{"compound": "BaTiO3 (perovskite, 8 f.u. cell, 4 Nd in place of Ba, 4 Al in place of Ti)", "system": "Cc structure, single quasi-random supercell, no applied stress, pseudo-cubic axes a, b, c from shortest to longest", "method": "DFT-LDA", "remark": "not checked against measurements", "lattice constant a [Å]": 3.831, "lattice constant b [Å]": 3.831, "lattice constant c [Å]": 3.839, "volume per formula unit [Å³]": 56.35, "mean bond angle at the anions that join octahedra [degrees]": 169.8, "largest deviation of a cell angle from 90° [degrees]": 0.2}
{"compound": "Cr-doped rocksalt GaN with 4.17% of the cation sites substituted", "system": "fully relaxed, single Ga46Cr2N48 SQS", "method": "r2SCAN meta-GGA", "remark": "not checked against measurements", "lattice constant a [Å]": 4.217}
{"compound": "NaCl-type Al0.75Sc0.25N with 8.33% Mg and 8.33% Si substitution on the cation sublattice", "system": "fully relaxed, single Al28Sc12Si4Mg4N48 SQS", "method": "DFT (PBEsol)", "remark": "not checked against measurements", "lattice constant a [Å]": 4.179}
{"compound": "polar orthorhombic (Pca21) Hf0.5Zr0.5O2 with N on 3.12% of the anion sites and F on 3.12% of the anion sites", "system": "stress-free, one quasi-random Hf16Zr16O60N2F2 cell", "method": "HSE06 hybrid DFT", "remark": "not checked against measurements", "lattice constant a [Å]": 5.257, "lattice constant b [Å]": 5.053, "lattice constant c [Å]": 5.087}
{"compound": "polar orthorhombic (Pca21) ZrO2 with Sn on 6.25% of the cation sites", "system": "(001) film at -2% biaxial strain, one quasi-random Zr30Sn2O64 cell", "method": "DFT (PBEsol)", "remark": "not checked against measurements", "lattice constant a [Å]": 5.158, "lattice constant b [Å]": 4.947, "lattice constant c [Å]": 5.141}
{"compound": "AlN, layered hexagonal, buckling suppressed by constraint, cation-site dopants Mg (25%) and W (8.33%)", "system": "fully relaxed, single Al32Mg12W4N48 SQS", "method": "DFT (PBEsol)", "remark": "not checked against measurements", "lattice constant a [Å]": 3.405, "lattice constant c [Å]": 4.207}
{"compound": "layered hexagonal GaN alloyed with In (16.7% of the cation sublattice), flat layers imposed", "system": "in-plane lattice fixed to that of wurtzite (0001) at -1% biaxial strain, one Ga40In8N48 special quasirandom structure", "method": "r²SCAN+rVV10", "remark": "not checked against measurements", "lattice constant a [Å]": 3.204, "lattice constant c [Å]": 5.324}
{"compound": "Mg/W-substituted BaZrO3 in the perovskite structure (1 Zr-site Mg and 1 Zr-site W per 8 f.u.)", "system": "lowest-energy config. found, stress = 0, SG C2/m, pseudocubic a ≤ b ≤ c", "method": "r²SCAN+rVV10", "remark": "not checked against measurements; its symmetry isn't settled", "lattice constant a [Å]": 4.155, "lattice constant b [Å]": 4.155, "lattice constant c [Å]": 4.184, "volume per formula unit [Å³]": 72.22, "mean bond angle at the anions that join octahedra [degrees]": 179.0}
{"compound": "SrTiO3 (perovskite, 8 f.u. cell, 1 Bi in place of Sr, 1 Sc in place of Ti)", "system": "one quasi-random cell, stress-free, space group R3, pseudocubic axes a ≤ b ≤ c", "method": "DFT-LDA", "remark": "not checked against measurements", "lattice constant a [Å]": 3.880, "lattice constant b [Å]": 3.880, "lattice constant c [Å]": 3.880, "volume per formula unit [Å³]": 58.41, "mean bond angle at the anions that join octahedra [degrees]": 164.3}
{"compound": "AlN, layered hexagonal, buckling suppressed by constraint, Si dopant on 6.25% and compensating V_cation on 2.08% of cation sites", "system": "in-plane lattice fixed to that of wurtzite (0001) at -2% biaxial strain, one Al44Si3N48 special quasirandom structure", "method": "DFT-LDA", "remark": "not checked against measurements", "lattice constant a [Å]": 3.018, "lattice constant c [Å]": 4.504}
{"compound": "TiO2:Ga,Cl (rutile, 1 Ga_Ti + 1 Cl_O in 16 f.u.)", "system": "energetically most favorable arrangement found, stress-free monoclinic cell (Cm), referred to ideal rutile axes with a ≤ b", "method": "DFT-LDA", "remark": "not checked against measurements; the rutile cell can't hold a distortion that may lower it", "lattice constant a [Å]": 4.592, "lattice constant b [Å]": 4.592, "lattice constant c [Å]": 2.932, "volume per formula unit [Å³]": 30.90, "largest deviation of a cell angle from 90° [degrees]": 1.6}
{"compound": "gallium-doped rocksalt ZnO, dopant site fraction 4.17%, compensating cation-vacancy site fraction 2.08%", "system": "fully relaxed, single Zn45Ga2O48 SQS", "method": "r2SCAN meta-GGA", "lattice constant a [Å]": 4.262}
{"compound": "NaCl-type AlN with 4.17% Ga and 4.17% Y substitution on the cation sublattice", "system": "fully relaxed, single Al44Ga2Y2N48 SQS", "method": "DFT (PBEsol)", "remark": "not checked against measurements", "lattice constant a [Å]": 4.101}
{"compound": "Ruddlesden-Popper phase Sr4Ti3O10 with 2 Ca substituted for Sr in a cell of 2 formula units", "system": "lowest arrangement found, stress-free, space group Pc, the ideal Ruddlesden-Popper cell's axes a ≤ b", "method": "DFT (PBEsol)", "remark": "not checked against measurements; the Ruddlesden-Popper cell can't hold tilts that may lower it", "lattice constant a [Å]": 3.887, "lattice constant b [Å]": 3.887, "lattice constant c [Å]": 27.536, "volume per formula unit [Å³]": 208.05, "mean bond angle at the anions that join octahedra [degrees]": 169.7, "largest deviation of a cell angle from 90° [degrees]": 0.3}
{"compound": "LuCu2", "space_group": "Imma", "method": "r2SCAN meta-GGA", "lattice constant a [Å]": 4.2166, "lattice constant b [Å]": 6.5895, "lattice constant c [Å]": 7.1609}
{"compound": "Ruddlesden-Popper phase Sr4Ti3O10 with 1 Pb substituted for Sr in a cell of 2 formula units", "system": "relaxed to zero stress, space group P1, axes of the undistorted Ruddlesden-Popper cell, a ≤ b", "method": "DFT-LDA", "remark": "not checked against measurements", "lattice constant a [Å]": 3.849, "lattice constant b [Å]": 3.857, "lattice constant c [Å]": 27.850, "volume per formula unit [Å³]": 206.74, "mean bond angle at the anions that join octahedra [degrees]": 173.8, "largest deviation of a cell angle from 90° [degrees]": 0.5}